DFT results

## NbWCrN3 (P3m1, #156), antimony incorporated on the niobium sublattice (site 1 of 2), with 25% antimony
HSEsol results
total magnetic moment per cell: 7.389 μ_B
largest atomic spin magnetic moment: 2.362 μ_B

## Ga5InN6 (P3m1, #156), neutral missing nitrogen atom (site 5 of 6), 48-site supercell
r²SCAN results
remark: doubtful
total magnetic moment per cell: 0.500 μ_B
largest atomic spin magnetic moment: 0.016 μ_B